First-principles data

[GGA-PBE] PdNa2GeO4 in #164: calculated E_gap = 0.00 eV